First-principles data

Formula	Space group	Case	Theory	Remark	Surface energy [J/m²]
yttrium nickel borocarbide (YNi2B2C)	I4/mmm	(100) facet, 7.0 Å slab	LDA	doubtful: it includes the strain energy of another functional's geometry	2.6